First-principles data

Q: What does HSE06-D3(BJ) on r2SCAN+rVV10 geometries give for one H2O molecule on free-standing monolayer h-BN with a triangular nine-atom hole (six B and three N) whose 9 rim atoms each carry one H (in its physisorption well on the way in)?
A: The calculated band gap at Γ for a periodic sheet of 96 atoms is 5.23 eV.